DFT results

* rhombohedral Sn2Cu2Mg2Sr (No. 166), (10-11) face, 11.5-Å-thick slab: TM work function 4.12 eV
* CuPd2Zr, slab cut parallel to the (100) plane, ~8 Å thick ({110} of the parent tetragonal lattice), outermost Cu replaced by Au: GGA-PBEsol work function 4.39 eV
* hexagonal Rh3Ru (No. 194), (0001) face, 6.5-Å-thick slab: rev-vdW-DF2 work function 5.56 eV
* GaNi2Y, slab cut parallel to the (11-20) plane, ~12 Å thick, indexed on the ordered crystal's axes, outermost Ga replaced by Sn: MVS work function 4.40 eV